* Ga3In9Se9Te2S (space group P31m): LDA (remark: doubtful: it includes the strain energy of another functional's geometry) energy relative to the composition-weighted average of In3GaSe3S and In3GaSe3Te in their P3m1 forms -4.596 meV per atom